Calculated properties

Formula & Case & Functional & Remark & Result \\
\hline
O dangling bond (backed by one Si) with added H near the interface of amorphous SiO2 on monolayer MoS2 & depth in a-SiO$_2$ = 0.8 Å, relative to interface 2 & r2SCAN+rVV10 & one site in one model; includes a wider rearrangement of the stack; a lower structure may be missing; the same calculation in HSE06 missed its lab check & binding energy (positive if bound) relative to a free H atom (charge 0 before and after) 5.08 eV; binding energy (positive if bound) relative to a free H atom (Fermi level at the VBM of monolayer MoS2) 4.52 eV \\
V_O–H complex near the m-HfO$_2$(001)/a-SiO$_2$ interface & located in the monoclinic-phase HfO$_2$, 0.5 Å off interface #2 & r2SCAN & one site in one model; includes a wider rearrangement of the stack; not checked against measurements & binding energy (positive if bound) relative to a free H atom (charge +1 before and after) 3.55 eV; binding energy (positive if bound) relative to a free H atom (Fermi level at mid-gap of monoclinic HfO2) 3.34 eV \\
Zn vacancy with added H near the interface of amorphous Al2O3 on ZnO(11-20) & ZnO side of interface 1, d = 2.3 Å & r2SCAN & one site in one model; the defect moves or rebonds away from this site; not checked against measurements & binding energy (positive if bound) relative to a free H atom (charge +2 before and after) 4.86 eV \\
C on O's site with added H near the interface of amorphous SiO2 on amorphous InGaZnO4 & 1.7 Å into the amorphous InGaZnO4 from interface 1 & r2SCAN & one site in one model; includes a wider rearrangement of the stack; an unsure charge correction; not checked against measurements & binding energy (positive if bound) relative to a free H atom (charge +5 before and after) 4.13 eV \\